DFT results

tetragonal CaRbH2F (P4/mmm), Cs_Rb, 1 in 6 by vdW-DF3-opt2 => substitution energy E_sub -0.11 eV